Computed values

1. tetragonal CoNi₂Hg (P4/mmm, No. 123): DFT (PBEsol) longitudinal wave speed c_L in a polycrystal 4.467 km/s, polycrystalline shear wave velocity 2.082 km/s, Debye temperature from elastic constants 298.5 K
2. MgCd4Zn2Te7 (Imm2), -1% uniaxial strain along [100]: DFT (PBEsol) hole effective mass (harmonic mean over directions) 0.197 m_0, E_strained − E_unstrained 0.512 meV/atom, axial stress under uniaxial loading (tensile positive) -0.452 GPa